DFT results

| compound | symmetry | system | method | remark | result |
|---|---|---|---|---|---|
| InGaZnO4 | P2/m | Pt on Ga's site, with its cations ordered, in its lowest form at each charge | r²SCAN | the supercell may bias an open shell's anisotropy; not checked against measurements | P_min (q = 0), lowest principal value of the elastic dipole tensor Pij (P > 0 for expansion) 2.9 eV; intermediate principal elastic dipole component, charge 0 (sign convention: positive = expansive) 5.7 eV; largest principal value of the elastic dipole tensor in charge state 0 (positive for lattice expansion) 13.0 eV |
| 4H-SiC | P63mc | P on C's site next to P on Si's site, in its lowest form at each charge | r²SCAN | the pair may not be bound; not checked against measurements | lowest principal value of the defect elastic dipole, q = +2, Fermi energy at the valence-band maximum (expansion positive) 8.0 eV; median eigenvalue of Pij for q = +2 and EF = Ev (positive = lattice expansion) 16.4 eV; maximum eigenvalue of the elastic dipole tensor Pij for q = +2 and EF = E_VBM (positive = expansive) 17.2 eV |
| Si | - | As–vacancy pair (E center) (V_{Si}–As_{Si}), in its lowest form at each charge | HSE | - | P_min (q = 0), lowest principal value of the elastic dipole tensor Pij (P > 0 for expansion) -22.9 eV; intermediate principal elastic dipole component, charge 0 (sign convention: positive = expansive) -5.4 eV; largest principal value of the elastic dipole tensor in charge state 0 (positive for lattice expansion) 0.3 eV |
| alpha-Al2O3 | R-3c | N at an interstitial site (N_{i}), in the lowest form on its migration path | GGA-PBEsol | depends on the cell's size; not checked against measurements | lowest principal value of the defect elastic dipole, q = +3, Fermi energy at the valence-band maximum (expansion positive) 2.5 eV; median eigenvalue of Pij for q = +3 and EF = Ev (positive = lattice expansion) 2.5 eV; maximum eigenvalue of the elastic dipole tensor Pij for q = +3 and EF = E_VBM (positive = expansive) 42.0 eV |
| monoclinic HfO2 | P21/c | interstitial Mo, in its lowest form at each charge | DD-r2SCAN | the spin is unsure; not checked against measurements | P_min (q = 0), lowest principal value of the elastic dipole tensor Pij (P > 0 for expansion) 12.6 eV; intermediate principal elastic dipole component, charge 0 (sign convention: positive = expansive) 17.8 eV; largest principal value of the elastic dipole tensor in charge state 0 (positive for lattice expansion) 27.4 eV |
| CaF2-type CoSi2 | - | Hf incorporated on the Co sublattice (Hf_{Co}) | r²SCAN | not checked against measurements | minimum principal component of the elastic dipole tensor (positive = expansive) 6.8 eV; middle principal value of the elastic dipole tensor Pij (positive = expands the crystal) 26.9 eV; elastic dipole tensor, max. principal value (> 0 for expansion) 26.9 eV |
| hexagonal GeO2 | - | Ge vacancy (V_{Ge}), in its lowest form at each charge | r²SCAN | depends on the cell's size; not checked against measurements | lowest principal value of the defect elastic dipole, q = -2, Fermi energy at the valence-band maximum (expansion positive) -20.7 eV; median eigenvalue of Pij for q = -2 and EF = Ev (positive = lattice expansion) -3.0 eV; maximum eigenvalue of the elastic dipole tensor Pij for q = -2 and EF = E_VBM (positive = expansive) 0.9 eV |
| monoclinic Ga2O3 | - | Cu incorporated on the Ga sublattice (Cu_{Ga}), in its lowest form at each charge | DD-r2SCAN | the supercell may bias an open shell's anisotropy; not checked against measurements | P_min (q = 0), lowest principal value of the elastic dipole tensor Pij (P > 0 for expansion) -1.6 eV; intermediate principal elastic dipole component, charge 0 (sign convention: positive = expansive) -1.5 eV; largest principal value of the elastic dipole tensor in charge state 0 (positive for lattice expansion) -1.2 eV |
| Mo | - | Cu-vacancy complex (V_{Mo}–Cu_{Mo}), in the lowest form on its migration path | r²SCAN | the same calculation in PBEsol missed its lab check | minimum principal component of the elastic dipole tensor (positive = expansive) -15.3 eV; middle principal value of the elastic dipole tensor Pij (positive = expands the crystal) -14.4 eV; elastic dipole tensor, max. principal value (> 0 for expansion) -14.4 eV |
| wurtzite GaN | P63mc | vacancy of Ga next to interstitial F, in its lowest form at each charge | r²SCAN | not checked against measurements | lowest principal value of the defect elastic dipole, q = -1, Fermi energy at the valence-band maximum (expansion positive) 5.1 eV; median eigenvalue of Pij for q = -1 and EF = Ev (positive = lattice expansion) 8.3 eV; maximum eigenvalue of the elastic dipole tensor Pij for q = -1 and EF = E_VBM (positive = expansive) 11.9 eV |
| wurtzite AlN | P63mc | N on Al's site, in its lowest form at each charge | r²SCAN | not checked against measurements | P_min (q = 0), lowest principal value of the elastic dipole tensor Pij (P > 0 for expansion) -12.5 eV; intermediate principal elastic dipole component, charge 0 (sign convention: positive = expansive) -12.3 eV; largest principal value of the elastic dipole tensor in charge state 0 (positive for lattice expansion) 4.5 eV |
| Mg1 O1 | - | O self-interstitial (O_{i}), in its lowest form at each charge | HSE | not checked against measurements | P_min (q = 0), lowest principal value of the elastic dipole tensor Pij (P > 0 for expansion) 10.8 eV; intermediate principal elastic dipole component, charge 0 (sign convention: positive = expansive) 10.8 eV; largest principal value of the elastic dipole tensor in charge state 0 (positive for lattice expansion) 21.3 eV |
| O1 Zn1 | - | vacancy-Si pair (V_{Zn}–Si_{Zn}), in the lowest form on its migration path | r²SCAN | a rival form or path lies close; not checked against measurements | P_min (q = 0), lowest principal value of the elastic dipole tensor Pij (P > 0 for expansion) -4.6 eV; intermediate principal elastic dipole component, charge 0 (sign convention: positive = expansive) -3.7 eV; largest principal value of the elastic dipole tensor in charge state 0 (positive for lattice expansion) -1.2 eV |
| beta-Si3N4 | P63/m | Pb on Si's site, in its lowest form at each charge | HSE | not checked against measurements | lowest principal value of the defect elastic dipole, q = -2, Fermi energy at the valence-band maximum (expansion positive) 9.5 eV; median eigenvalue of Pij for q = -2 and EF = Ev (positive = lattice expansion) 11.5 eV; maximum eigenvalue of the elastic dipole tensor Pij for q = -2 and EF = E_VBM (positive = expansive) 34.9 eV |
| m-ZrO2 | - | H-C pair (H_{i}–C_{O}), in its lowest form at each charge | HSE | not checked against measurements | lowest principal value of the defect elastic dipole, q = +1, Fermi energy at the valence-band maximum (expansion positive) -0.3 eV; median eigenvalue of Pij for q = +1 and EF = Ev (positive = lattice expansion) 5.6 eV; maximum eigenvalue of the elastic dipole tensor Pij for q = +1 and EF = E_VBM (positive = expansive) 8.8 eV |
| Ru | - | Zr-vacancy complex (V_{Ru}–Zr_{Ru}), in the lowest form on its migration path | r²SCAN | a rival form or path lies close; the same calculation in PBEsol missed its lab check | minimum principal component of the elastic dipole tensor (positive = expansive) 1.0 eV; middle principal value of the elastic dipole tensor Pij (positive = expands the crystal) 3.9 eV; elastic dipole tensor, max. principal value (> 0 for expansion) 11.1 eV |
| c-In2O3 | - | Rh incorporated on the In sublattice (Rh_{In}), in its lowest form at each charge | HSE | not checked against measurements | P_min (q = 0), lowest principal value of the elastic dipole tensor Pij (P > 0 for expansion) -7.4 eV; intermediate principal elastic dipole component, charge 0 (sign convention: positive = expansive) -7.1 eV; largest principal value of the elastic dipole tensor in charge state 0 (positive for lattice expansion) -7.1 eV |
| rock-salt ZrN | Fm-3m | interstitial C, in the lowest form on its migration path | GGA-PBEsol | not checked against measurements | minimum principal component of the elastic dipole tensor (positive = expansive) 10.0 eV; middle principal value of the elastic dipole tensor Pij (positive = expands the crystal) 22.0 eV; elastic dipole tensor, max. principal value (> 0 for expansion) 22.0 eV |
| diamond-cubic Ge | Fd-3m | N on Ge's site next to interstitial O, in its lowest form at each charge | r²SCAN | - | P_min (q = 0), lowest principal value of the elastic dipole tensor Pij (P > 0 for expansion) -10.8 eV; intermediate principal elastic dipole component, charge 0 (sign convention: positive = expansive) -3.1 eV; largest principal value of the elastic dipole tensor in charge state 0 (positive for lattice expansion) 6.7 eV |
| theta-TaN | P-6m2 | O incorporated on the N sublattice (O_{N}) | r²SCAN | a doubtful electronic state; not checked against measurements | minimum principal component of the elastic dipole tensor (positive = expansive) -0.5 eV; middle principal value of the elastic dipole tensor Pij (positive = expands the crystal) -0.5 eV; elastic dipole tensor, max. principal value (> 0 for expansion) 3.6 eV |